Simulation summary

Compound; System; Theory; Remark; Result
MoSSe (Se-Mo-S upward) sliding atop MoSSe (S-Mo-Se upward) from AbA BcB to AbA CaC stacking; under 4 GPa of vertical compressive stress, atomic planes lettered upward, capitals mark anions; rev-vdW-DF2; not checked against measurements; "lattice parameter fixed to that of the isolated monolayer 3.228 angstrom; change in the electrostatic potential rise from the vacuum below to the vacuum above 159.2 mV; half the magnitude of the change in 2D out-of-plane polarization on switching 0.705 pC/m; monolayer C11^2D 126.2 N/m; monolayer C12^2D 28.2 N/m"
bilayer of BiTeCl (Te-Bi-Cl from the bottom) sliding from AbC AcB to AbC BaC stacking; stacking sequence read from the bottom up, capital letters denote anions; DFT (LDA); not checked against measurements; "lattice parameter fixed to that of the isolated monolayer 4.183 angstrom; change in the electrostatic potential rise from the vacuum below to the vacuum above 55.0 mV; half the magnitude of the change in 2D out-of-plane polarization on switching 0.243 pC/m; sliding barrier out of AbC BaC stacking 29.91 meV per unit cell; energy barrier per unit area for interlayer sliding away from AbC BaC stacking 1.974 meV/Å²; sliding barrier out of AbC AcB stacking 16.32 meV per unit cell"
0°-aligned GaSe bilayer with one layer shifting laterally from AbbA BccB to AbbA CaaC registry; under 2 GPa of vertical compressive stress, atomic planes lettered upward, capitals mark anions; optB86b-vdW; not checked against measurements; "lattice parameter fixed to that of the isolated monolayer 3.773 angstrom; change in the electrostatic potential rise from the vacuum below to the vacuum above 80.6 mV; half the magnitude of the change in 2D out-of-plane polarization on switching 0.357 pC/m; monolayer C11^2D 73.6 N/m; monolayer C12^2D 16.7 N/m"
bilayer of GaSe-type Ga2SSe (S-Ga-Ga-Se from the bottom) on PtSe2 sliding from AbC AccA to AbC BaaB stacking; stacking notation starts at the bottom, capitals mark anions, common in-plane lattice imposed on the layers; r2SCAN+rVV10; not checked against measurements; "in-plane lattice constant 3.675 angstrom; PtSe2 layer biaxial strain -0.32 %; biaxial strain of the GaSe-type Ga2SSe (S-Ga-Ga-Se from the bottom) layer 0.31 %; magnitude of the electrostatic potential step across a lone GaSe-type Ga2SSe layer on this lattice 0.214 V; change in the electrostatic potential rise from the vacuum below to the vacuum above -78.2 mV; half the magnitude of the change in 2D out-of-plane polarization on switching 0.346 pC/m"
an α-In2Se3-type monolayer of Al2O3; relaxed from a polar start, fourfold metal below and sixfold above; DFT-r2SCAN; "not checked against measurements; another form is lower than the polar one"; "in-plane lattice constant 2.920 angstrom; thickness from atomic positions (z_max − z_min) 4.23 angstrom; middle anion height relative to the mean metal height, up positive 0.203 angstrom; out-of-plane dipole moment per unit area P_2D (positive upward) -36.73 pC/m; electrostatic potential difference (top vacuum minus bottom vacuum) -4.148 V"
bilayer of H-WSTe (S-W-Te from the bottom) on H-WSTe (Te-W-S from the bottom) sliding from AbA BaB to AbA CbC stacking; stacking sequence read from the bottom up, capital letters denote anions; DFT (LDA); not checked against measurements; "lattice parameter fixed to that of the isolated monolayer 3.300 angstrom; activation energy for interlayer sliding from AbA CbC stacking 17.52 meV per unit cell; sliding barrier per area (out of AbA CbC stacking) 1.858 meV/Å²; barrier height ΔE for sliding out of the AbA BaB registry 16.39 meV per unit cell; peak interlayer shear stress (out of AbA CbC stacking) 549 MPa"